First-principles data

Formula  System  Theory  Remark  Lattice thermal conductivity at 300 K (free paths limited by boundaries to 20 nm) [W/(m K)]  Lattice thermal conductivity at 300 K (free paths limited by boundaries to 100 nm) [W/(m K)]  Lattice thermal conductivity at 300 K (free paths limited by boundaries to 1000 nm) [W/(m K)]
diamond (C)  Fe in an interstitial position, 1 × 10²⁰ cm⁻³ defects in the +1 charge state, 1 unpaired electron each, excluding scattering by free carriers  HSE06 (partly with r2SCAN force constants) + T-matrix and Boltzmann transport  the same calculation in r2SCAN missed its lab check on dopants that give free carriers; leaves out scattering by the defect's spin or reorientation; from a small supercell, whose images affect the defect strongly  55.0  119  182